First-principles data

| Formula | Symmetry | Case | Theory | Workfunction [eV] |
|---|---|---|---|---|
| InBi2Te | P4/mmm | (110) surface plane | r2SCAN+rVV10 | 4.28 |
| Ca3Rh7B2 | R-3m | (01-15) surface plane | r2SCAN | 3.45 |
| Mn2Pd4AlSn | R-3m | (11-20) surface plane | r2SCAN | 4.48 |
| Co3Sn7 | Im-3m | (100) surface plane, spin-restricted | r2SCAN | 4.46 |
| Nb4Ru | C2/m | (40-1) surface plane | r2SCAN | 4.52 |
| Cs2Rb2O | Pbam | (010) surface plane | r2SCAN+rVV10 | 2.13 |
| FeSi | Pm-3m | (221) surface plane, spin-restricted | r2SCAN | 4.68 |
| BaPdGa6 | P4/mmm | (101) surface plane | r2SCAN | 3.05 |
| Ti2Nb2C3 | C2/m | (101) surface plane | r2SCAN | 4.16 |
| Nb2Mn3Al | P63/mmc | (10-12) surface plane | r2SCAN | 4.01 |
| La4In2O | I4/mmm | (103) surface plane | PBEsol | 2.45 |
| Zr2Al3 | Fdd2 | (010) surface | r2SCAN | 3.84 |
| LaAg8Al4 | I4/mmm | (001) surface plane | r2SCAN | 4.06 |
| Hf6NiBi2 | P-62m | (10-10) surface plane, spin-restricted | r2SCAN | 4.04 |
| Si2Se | Ama2 | (120) surface plane | r2SCAN | 4.71 |
| Pr2Rh2Cu | Cmce | (130) surface | PBEsol | 3.25 |